According to HSE06 on r2SCAN geometries, 4H-SiC (P63mc) with N on 6.25% of the Si sites (3.0×10²¹ cm⁻³) (periodic array of neutral dopants, site beside 4 C (quasi-cubic), at the undoped r2SCAN lattice, site symmetry m, no spin-orbit coupling) (remark: not checked against measurements; another form is close in energy, and other methods may prefer it; the valence band edge is ill-defined) has a computed mean energy of the majority-spin N p level in the gap (above the valence band edge) of 0.73 eV, a computed bottom of the majority-spin N p level in the gap (above the valence band edge) of 0.59 eV, a computed top of the majority-spin N p level in the gap (above the valence band edge) of 1.00 eV, an occupancy of the majority-spin N p level in the band gap of 100 % and a share on N of the majority-spin N p level in the gap of 30 %.